Formula	Case	Method	Remark	log10 uptake-rate ratio, Cu(111) over SiO$_{2}$, at 150 °C (lower bound)	log10 uptake-rate ratio, Cu(111) over SiO$_{2}$, at 250 °C (lower bound)	log10 uptake-rate ratio, Cu(111) over SiO$_{2}$, at 350 °C (lower bound)	Upper limit of the log10 uptake-rate ratio Cu(111)/SiO$_{2}$ at 150 °C	Upper limit of the log10 uptake-rate ratio Cu(111)/SiO$_{2}$ at 250 °C	Upper limit of the log10 uptake-rate ratio Cu(111)/SiO$_{2}$ at 350 °C
bare Cu(111) versus amorphous SiO2 with 4.1 OH per nm²	initial uptake of HfCl4 after the inhibitor trimethoxy(propyl)silane (100 Pa; a layer with a one-molecule gap in each cell wherever it stays), precursor at 10 Pa	transition-state theory on r²SCAN+rVV10 (no better than guessing on published processes)	this method missed its lab check on sticking probabilities; first steps on ideal surfaces, not a film's selectivity; one patch of a glass that a learned potential made; the limits are for a further step that takes 1 s or no time; the slab has a lower form; this approach missed its lab check on selectivity	-3.0	-5.5	-7.1	0.0	0.0	0.0